[DFT-r2SCAN] Nb impurity at the hcp-Ru Σ13(31-40)[0001] STGB, most stable site, one solute atom per 0.83 nm²: shortest Nb-Ru distance from the solute = 2.68 Å, Bader charge of the Nb solute = 1.32 e, Voronoi volume of the Nb solute = 16.4 Å³